At the PBE0-D3(BJ)//ωB97X-D3(BJ) level, the gas-phase dissociative electron attachment e⁻ + BHBr2 → BBr2 + H⁻ (remark: not checked against measurements) shows a thermochemical threshold at 0 K of 3.64 eV.

According to CCSD(T)//ωB97X-D3(BJ), the gas-phase dissociative electron attachment e⁻ + InMe2(NH3) → InMe(NH3)⁻ (as loosely held pieces) + CH3 (remark: not checked against measurements) has a thermochemical threshold at 0 K of 1.27 eV.

According to ωB97M-V//ωB97X-D3(BJ), the gas-phase electron-impact dissociative ionization e + SiBr4 → SiBr3⁺ + Br + 2e (remark: not checked against measurements) has a thermochemical threshold at 0 K of 11.29 eV.

According to B2GP-PLYP-D3(BJ)//ωB97X-D3(BJ), the gas-phase dissociative ionization e⁻ + PhOMe → Ph⁺ + OCH3 + 2 e⁻ (parent molecule: anisole) (remark: this method's mean absolute error is over its lab check's limit) has a thermochemical threshold at 0 K of 12.46 eV.

According to PBE0-D3(BJ)//ωB97X-D3(BJ), the gas-phase dissociative electron attachment e⁻ + Mn(allyl)2 → Mn(allyl)⁻ + allyl (remark: not checked against measurements; a ground state's spin is unsure) has a thermochemical threshold at 0 K of 1.47 eV.

At the ωB97M-V//ωB97X-D3(BJ) level, the Fe(CO)2 + H⁺ + 2e⁻ channel in the electron ionization of gas-phase FeH(CO)2 (remark: not checked against measurements; the double hybrid and the other functionals disagree; a ground state's spin is unsure) shows a thermochemical threshold at 0 K of 15.94 eV.

According to r2SCAN-D4//ωB97X-D3(BJ), the gas-phase electron-impact dissociative ionization e + InHBr2 → InBr2⁺ + H + 2e (remark: not checked against measurements) has a thermochemical threshold at 0 K of 10.58 eV.

At the ωB97M-V//ωB97X-D3(BJ) level, the electron-induced heterolytic cleavage RuCl2(OH) → RuCl(OH)⁺ + Cl⁻ in the gas phase (remark: not checked against measurements; a ground state's spin is unsure) shows a thermochemical threshold at 0 K of 8.18 eV.

At the PBE0-D3(BJ)//ωB97X-D3(BJ) level, the gas-phase ion-pair formation e⁻ + SiMeF3 → SiF3⁻ + CH3⁺ + e⁻ (remark: not checked against measurements) shows a thermochemical threshold at 0 K of 11.93 eV.

At the PBE0-D3(BJ)//ωB97X-D3(BJ) level, the gas-phase electron-impact dissociative ionization e + RuO2I → RuO2⁺ + I + 2e (remark: not checked against measurements; includes a large, rough spin-orbit shift) shows a thermochemical threshold at 0 K of 12.25 eV.

At the ωB97M-V//ωB97X-D3(BJ) level, the CHF2 + F⁺ + 2e⁻ channel in the electron ionization of gas-phase CHF3 shows a thermochemical threshold at 0 K of 22.87 eV.

According to ωB97M-V//ωB97X-D3(BJ), the gas-phase dissociative electron attachment e⁻ + AlMe(OH)2 → Al(OH)2⁻ + CH3 (remark: not checked against measurements) has a thermochemical threshold at 0 K of 2.20 eV.